DFT results

| Crystal | Symmetry | Case | Theory | Remark | Result |
|---|---|---|---|---|---|
| Si | Fd$\bar{3}$m | Si knock-on, primary knock-on atom with 4 bonds to Si, given 14.3 eV of kinetic energy along [-1 -0.48 0.9], 16° from head-on with a bonded neighbor, aimed 0.7 Å wide of the Si atom 2.3 Å ahead, one 144-atom simulation at 0 K | r²SCAN molecular dynamics | - | time of the highest potential energy 91.2 fs; distance of the struck atom from its site (at the highest potential energy) 1.73 Å; closest Si-Si approach in the cell 1.66 Å |
| hydroxylated monoclinic HfO2(-111), with 2.3 terminal OH and 2.3 bridging OH per nm² | - | band of the antisymmetric C-H stretch of CH3 bonded to Si (6 modes per cell) at the reacting site after the step O-H* + SiMe3Cl → O-SiMe3* + HCl, 1.3 nm² cell | r²SCAN+rVV10 | such values missed their lab check in r2SCAN+rVV10; the product may have lower forms | harmonic wavenumber of the band's lowest mode 3055 cm-1; harmonic wavenumber of the band's highest mode 3097 cm-1 |